{"compound": "NbTiPb₂O₆", "space_group": "P4/mmm, No. 123", "system": "-4.5% uniaxial strain along [110]", "method": "r2SCAN", "theoretical E_gap [eV]": 0.00}
{"compound": "AlGa₅N₄P₂", "space_group": "P3m1, No. 156", "system": "-3% biaxial strain in the (0001) plane", "method": "PBE", "lattice parameter a [Å]": 3.311, "c [Å]": 17.35, "mass per unit volume [g/cm³]": 4.975, "nearest-neighbor distance averaged over all atoms [Å]": 2.024, "d_min(Ga–first shell) [Å]": 1.965, "maximum first-shell Ga–neighbour separation r_max [Å]": 2.228}